Calculated properties

## FeHgO (space group C2/m)
PBEsol+SOC results
net magnetization: 0.97 μB per atom

## CoAu5, (101) film, about 11 Å thick ({331} on the underlying cubic axes), with Ni for the outermost Au
HSE06 results
net magnetization: 0.53 μB per atom

## HfCrP, (001) film, about 8 Å thick
r2SCAN results
remark: doubtful
net magnetization: 0.04 μB per atom

## NbVO4 (space group Cmcm)
r2SCAN results
net magnetization: 0.33 μB per atom

## MnNi2 (space group I41/amd)
r2SCAN results
net magnetization: 1.60 μB per atom

## inverse Heusler Fe2CoAl, (110) surface plane, 4.0 Å film
HSE06 results
remark: doubtful: the run may have ended in a false, metastable or unconverged electronic or spin state
net magnetization: 1.79 μB per atom

## Ni2PtF8, slab model of the (001) surface, about 8 Å thick (on the ordered crystal's own axes), with Cl for the outermost F
r2SCAN results
net magnetization: 0.36 μB per atom

## PtSnV2Se8 (space group C2/m), 2D form, 1 layer
LDA results
net magnetization: 0.17 μB per atom

## Li3CeBi2 (space group P-3m1)
PBEsol results
net magnetization: 0.16 μB per atom

## Ru2CoAl2 (space group I4/mmm)
HISS results
net magnetization: 0.51 μB per atom

## Hf3VTe8 (space group R-3m), 2D form, 1 layer
r2SCAN+D3(BJ) results
remark: doubtful
net magnetization: 0.14 μB per atom

## MnPt3O8 (space group R-3m), 2D form, 1 layer
LDA results
remark: not the ground state
net magnetization: 0.25 μB per atom

## Pt5Ni4 (space group I4/mmm), (110) surface, 5.7 Å film
PBEsol results
net magnetization: 0.49 μB per atom

## K2MnGeF6 (space group R-3), (10-10) surface plane, 5.2 Å film
PBEsol+U results
net magnetization: 0.50 μB per atom

## FeNi4Al3 (space group Cmmm)
HSE06 results
remark: not the ground state
net magnetization: 0.59 μB per atom

## Ta3V2S8 (space group C2/m)
PBEsol results
net magnetization: 0.08 μB per atom

## Ta3NbCo8Ga4 (space group Pm-3m)
BEEF-vdW results
net magnetization: 0.50 μB per atom

## Ta6Mo5Co (space group Immm), (001) surface, 6.7 Å film
r2SCAN+rVV10 results
net magnetization: 0.14 μB per atom

## CaCo2Sn2 (space group I4/mmm), (101) surface plane, 3.9 Å film
PBEsol results
net magnetization: 0.18 μB per atom

## GdNbO4 (space group P2/c), (001) surface plane, 10.6 Å film
HSE03 results
net magnetization: 1.17 μB per atom

## Sc6RuCo (space group I4/mmm)
PBEsol results
net magnetization: 0.13 μB per atom

## Rh6CoPt2 (space group C2/m), (100) surface plane, 10.8 Å film
r2SCAN results
net magnetization: 0.71 μB per atom

## TiCr2Te2S4 (space group Cm)
HISS results
net magnetization: 0.55 μB per atom

## MnFe2Ni3 (space group P4/nmm), (100) surface plane, 10.4 Å film
r2SCAN results
net magnetization: 2.03 μB per atom

## Fe2Sb3 (space group R-3c), (10-11) surface, 10.4 Å film
r2SCAN results
net magnetization: 0.79 μB per atom

## CeTiGe (space group P4/nmm), (001) surface plane, 15.5 Å film
PBEsol results
net magnetization: 0.07 μB per atom

## CrRu2 (space group Pnma), (010) surface plane, 4.0 Å film
PBEsol results
net magnetization: 0.37 μB per atom

## Be2Pr2GeO7 (space group P-421m)
r2SCAN results
remark: not the ground state
net magnetization: 0.33 μB per atom

## Hf6CuTe2, (10-10) film, about 13 Å thick (on the ordered crystal's own axes), with Zr for the outermost Hf
HISS results
net magnetization: 0.23 μB per atom

## Ti3Co5Al2 (space group P4/mmm), (110) surface plane, 8.2 Å film
PBEsol results
net magnetization: 0.01 μB per atom

## Co2PtNi8 (space group C2/m), (001) surface plane, 10.7 Å film
r2SCAN results
net magnetization: 0.93 μB per atom

## HoAuPb (space group F-43m)
LDA+U results
net magnetization: 1.28 μB per atom